Computed values

* C8H12ClN3O in #2: r2SCAN+rVV10 average volume per atom 9.1 Å3/atom
* La4Pt2Cu5 in #10: r2SCAN worst-axis resistivity scaling figure of merit ρ0 × λ 24.5 ×10⁻¹⁶ Ω m²